Calculated properties

Calculations on the reaction Mo(CO)6 → Mo(CO)5* + CO* at a full inhibitor layer of pyridine (bound by pyridine → C5H4N* + ½ H2; 4.7 per nm²), less one molecule per cell, on pristine W(110) (at a gas pressure of 10 Pa, in a 1.48 nm² simulation cell) with transition-state theory on optB88-vdW//r2SCAN+rVV10 (remark: not checked against measurements; from a constrained structure, not a true saddle; other bonds change too; the inhibitors move aside, over an unknown barrier; the top may be a constrained point on the way into the layer; with estimated vibrations) yield a Arrhenius activation energy of the reaction from the adsorbed state (250 °C) of 0.41 eV, a log10 of the rate constant of the reaction from the adsorbed state in s⁻¹ (250 °C) of 6.1, a log10 of the reverse rate constant in s⁻¹ (250 °C) of -3.6 and a log10 of the reaction probability per collision (250 °C) of -3.6.
Calculations on the reaction Si(nBu)(OH)3 → C4H11O3Si* + H* (by O-H scission; Si(nBu)(OH)3 = butyltrihydroxysilane) on bare Ru(0001) (1.01 nm² cell, gas at 10 Pa) with transition-state theory on optB88-vdW//r2SCAN+rVV10 (remark: r2SCAN+rVV10 missed its lab check on sticking probabilities; with estimated vibrations) yield a Arrhenius activation energy of the reaction from the adsorbed state (250 °C) of 0.31 eV, a log10 of the rate constant of the reaction from the adsorbed state in s⁻¹ (250 °C) of 9.8, a log10 of the reverse rate constant in s⁻¹ (250 °C) of 3.3 and a log10 of the reaction probability per collision (250 °C) of 0.0.
Calculations on the reaction Ru(tmm)(CO)3 → Ru(tmm)(CO)2* + CO* (Ru(tmm)(CO)3 = tricarbonyl(trimethylenemethane)ruthenium) at a full inhibitor layer of N,N-dimethylaniline (bound by PhNMe2 → C8H10N* + ½ H2; 2.2 per nm²), less one molecule per cell, on TiN(100) (clean surface) (at a gas pressure of 10 Pa, in a 1.78 nm² simulation cell) with transition-state theory on optB88-vdW//r2SCAN+rVV10 (remark: not checked against measurements; its electronic state is in doubt; with estimated vibrations) yield a Arrhenius activation energy of the reaction from the adsorbed state (250 °C) of 0.43 eV, a log10 of the rate constant of the reaction from the adsorbed state in s⁻¹ (250 °C) of 9.0, a log10 of the reverse rate constant in s⁻¹ (250 °C) of 9.6 and a log10 of the forward rate per site in s⁻¹, ignoring the reverse reaction (250 °C) of 4.1.
Calculations on the reaction O-[C3H9Si]* + Si2Cl6 → O-Si(SiCl3)Cl2* + [C3H9Si]Cl at a full inhibitor layer of (dimethylamino)trimethylsilane (bound by SiMe3(NMe2) + H* → SiC3H9* + C2H7N; 2.8 per nm²) on amorphous SiO2 with 4.1 OH per nm² (1.45 nm² cell, gas at 10 Pa) with transition-state theory on optB88-vdW//r2SCAN+rVV10 (remark: not checked against measurements; an unconfirmed saddle; one patch of a glass that a learned potential made; the slab has a lower form; with estimated vibrations) yield a Arrhenius activation energy of the reaction from the adsorbed state (400 °C) of 2.05 eV, a log10 of the rate constant of the reaction from the adsorbed state in s⁻¹ (400 °C) of -3.9, a log10 of the reverse rate constant in s⁻¹ (400 °C) of -0.4 and a log10 of the reaction probability per collision (400 °C) of -16.4.